Computed values

[Zr(C5H7O2)2(H2O)4]²⁺(aq), square antiprismatic, singlet, ligand bound by 4 carbonyl O; ligand, in any protonation state: acetylacetonate by B3LYP-D4/C-PCM with 12 explicit outer waters => mean bond length from Zr to the ligand's carbonyl O 2.168 Å, mean bond length from Zr to water 2.255 Å, number of hydrogen bonds donated to the outer waters 8, number of hydrogen bonds accepted from the outer waters 1